[rev-vdW-DF2] AlIn3P2As2 [Cmm2] (remark: doubtful: it includes the strain energy of another functional's geometry): E_f = -0.27 eV/atom
[PET-OMAD-S (machine-learned potential)] GaAlSb2 [P21/m]: E_f = -0.02 eV/atom
[r²SCAN] Fe4HfMg [F-43m]: E_f = -0.03 eV/atom
[SCAN+rVV10] BiCdNa [F-43m]: E_f = -0.29 eV/atom
[MACE-MPA-0 (machine-learned potential)] In6Pt2CeLa [Amm2]: E_f = -0.55 eV/atom
[r2SCAN+D3(BJ)] ZnIr2V [P4/mmm]: E_f = -0.46 eV/atom
[LDA] AlGaIn6As8 [R3m] (remark: doubtful: it includes the strain energy of another functional's geometry): E_f = -0.24 eV/atom
[GGA-PBEsol] In2Tl2Br5Cl [P1]: E_f = -0.91 eV/atom
[PET-OMAD-S (machine-learned potential)] Zr4CN [I-4m2]: E_f = -1.05 eV/atom
[r²SCAN] Pd2SrSiAs [I4mm]: E_f = -0.85 eV/atom
[vdW-DF3-opt1] AlGaInPTe3 [Cm]: E_f = -0.32 eV/atom
[rev-vdW-DF2] Pb5Ge4Si3 [P3m1] (remark: doubtful: it includes the strain energy of another functional's geometry): E_f = 0.36 eV/atom
[GGA-PBEsol] MgHg2ZnTe4 [I-42m]: E_f = -0.37 eV/atom
[GGA-PBEsol] GeSi6C [P3m1]: E_f = 0.29 eV/atom
[GGA-PBEsol] BaCd2AuZn [I4mm]: E_f = -0.37 eV/atom
[PET-OMat-S+D3(BJ) (machine-learned potential)] K2GeH6 [P-3m1]: E_f = -0.09 eV/atom